First-principles data

According to harmonic transition-state theory on RPBE//rev-vdW-DF2, the reaction SiBr2Cl* → SiBr2* + Cl* on Si-terminated TaSi2(10-12) has a log10 of the forward rate constant in s⁻¹ (200 °C) of 12.1, a log10 of the forward rate constant in s⁻¹ (300 °C) of 12.2, a log10 of the forward rate constant in s⁻¹ (400 °C) of 12.2 and a log10 of the backward rate constant in s⁻¹ (300 °C, per site at unit coverages) of 11.2.
According to rev-vdW-DF2, Si* on Si/Ti-terminated Ti5Si3(0001) (surface cell area 1.44 nm²) (remark: lies above a mixture of thinner and denser layers in rev-vdW-DF2) has a work function (14.6 per nm²) of 4.75 eV and a mean Bader charge per adsorbate (14.6 per nm²) of -0.16 e.
At the transition-state theory on ωB97M(2)//PBE0-D3(BJ) level, the gas-phase reaction P(OtBu)3 + NH3 → P(NH2)(OtBu)2 + tBuOH (remark: not checked against measurements; the barrier from the reactants' complex may be much higher) shows a log10 of the rate per molecule in s⁻¹ under 100 Pa of the co-reactant (200 °C) of -15.5, a log10 of the rate per molecule in s⁻¹ under 100 Pa of the co-reactant (300 °C) of -12.5 and a log10 of the rate per molecule in s⁻¹ under 100 Pa of the co-reactant (400 °C) of -10.3.
According to r2SCAN + one-dimensional multiphonon theory with HSE06 coupling, Mo at an interstitial site in m-HfO2 (N↑ − N↓ equivalent to 1 μB at q = +3 and 2 μB at q = +2, higher-lying local minimum at q = +2) (remark: a lower electronic state was found; other routes probably dominate; such values missed their lab check badly, and real capture can be far faster) has a direct multiphonon capture cross-section at 300 K (electron capture at charge +3) of 7.6e-16 cm².
According to a mean-field microkinetic model on RPBE//rev-vdW-DF2 (worse than guessing on published processes), thermal-mode ALD Ru on Ru(0001) (precursor: RuOF4, co-reactant: HCOOH) (doses: 10 Pa for 2 s then 100 Pa for 10 s, with 5 s purges) (remark: this model missed its lab check; no growth of Ru; that may be false, as this functional puts deposition too far uphill) has a net Ru growth per cycle (200 °C) of 0.00 atoms/nm² and a net Ru growth per cycle (300 °C) of -0.10 atoms/nm².
At the r2SCAN molecular dynamics level, the recoil ejection of Si from the surface of bare Si0.5Ge0.5(100), with buckled dimers (p(2×2)) (kick along the outward normal to the Si atom, which has 3 Si-Ge bonds to the surface and lies 0.88 Å below the highest atom, 1.22 nm² cell at 0 K, one trajectory after a recoil of 6.391 eV) shows a rise of the Si (at 85.05 fs) of 3.51 Å, a rise of the Si (at 112.87 fs) of 4.02 Å and a rise of the Si (at 148.64 fs) of 4.52 Å.
At the HSE06 (relaxed in HSE06) level, oxygen interstitial (O_i) in a-In-Ga-Zn-O with In:Ga:Zn = 2:1:3 (at a site where it rests at charge 0 as a peroxide ion, with O bonded to Zn at 1.95 Å, Zn at 2.13 Å, In at 2.24 Å, and O bonded to Zn at 2.02 Å, Ga at 2.16 Å, Zn at 2.47 Å, Fermi level at the conduction band minimum, against ½O2) (remark: a learned potential made the glass; not checked against measurements, and a related check on crystals missed; one site in one model) shows a formation energy (charge 0) of 0.81 eV.
At the rev-vdW-DF2 level, a 4-atom indium cluster supported on hydroxylated α-Al2O3(0001) bearing 15.3 bridging OH per square nanometre (unreacted adsorbed state) (remark: the same calculation in r2SCAN+rVV10 missed its lab check) shows an energy of the heaped or upright form less the flat-lying form of 0.42 eV.